{"compound": "Rh", "space_group": "Fm-3m", "system": "Pt solute substituting for Rh at the edge dislocation with Burgers vector 1/2⟨110⟩, dislocation with b = 1/2⟨110⟩ lying along ⟨112⟩ in the (111) slip plane, defect–image distance 9.3 Å along the line", "method": "DFT (PBEsol)", "d_NN(Pt) at the dislocation core [Å]": 2.61, "Löwdin charge on Pt at the dislocation core [e]": 0.26, "core-centre distance of the minimum-energy site [Å]": 4.4, "percentage excess in Voronoi volume at its preferred site in the pristine core [%]": 7.6}
{"compound": "an extra Pt atom in amorphous Al2O3", "system": "charge 0, mean over cells' lowest sites", "method": "DFT (r2SCAN)", "remark": "this method missed its lab check; a learned potential made the glass", "nearest-neighbour distance from Pt [Å]": 2.06}